{"formula": "C9H13N3O3", "sg": "P-1", "xc": "r²SCAN+rVV10", "distance to the next valence band [eV]": 0.00}
{"formula": "Mg2CuIn2", "sg": "Ibam", "xc": "r2SCAN", "colour CIELAB (L*)": 94, "colour CIELAB (a*)": 0.00, "colour CIELAB (b*)": 1, "colour CIELAB (C*)": 1}